DFT results

## orthorhombic Hg3 Pb1 S2 Te2 [Amm2, #38]
r²SCAN results
volumetric mass density: 7.531 g/cm³
average distance from each atom to its closest neighbor: 2.678 Å
unit-cell edge length a: 4.418 Å
b lattice parameter: 9.861 Å
unit-cell parameter c: 11.42 Å
mean Pb-site bond distance (CN = 4): 2.978 Å

## cubic ordered Mg₀.₇₅Cd₀.₂₅ [Pm-3m, #221]
MACE-MPA-0 (machine-learned potential) results
volume per atom: 22.1 Å3/atom

## vacancy-ordered double perovskite Cs₂PdI₆
PBEsol results
Hill shear modulus: 5.54 GPa
Young's modulus (Voigt–Reuss–Hill average): 14.46 GPa
elastic stiffness c11: 16.39 GPa
elastic stiffness c12: 10.43 GPa
elastic stiffness c44: 8.37 GPa
polycrystalline Poisson's ratio ν (Hill average): 0.306

## cubic lithium zirconium ruthenium arsenide (LiZrRuAs) [F-43m, #216]
PBEsol results
volume per atom: 14.6 Å3/atom

## Ca4LaB3O10 [Cm]
TM results
calculated min. direct gap: 4.187 eV

## tetragonal Cd1 Na2 O1 Te1 [P4/mmm, #123]
evGW0@r2SCAN results
calculated min. direct gap: 0.843 eV
median energy of optical transitions: 5.036 eV

## cubic Zr-Au-Al compound ZrAuAl [F-43m, #216]
r²SCAN results
unit-cell edge length a: 6.290 Å
volumetric mass density: 8.412 g/cm³
average distance from each atom to its closest neighbor: 2.724 Å
smallest first-neighbour distance of gold: 2.724 Å
distance from Au to its farthest first-shell neighbor: 2.724 Å

## trigonal magnesium cadmium sulfide (MgCd₂S₃) [P-3m1, #164], under biaxial strain of -1.5% in the (0001) plane, other dimensions fixed
r2SCAN+D4 results
calculated min. direct gap: 2.022 eV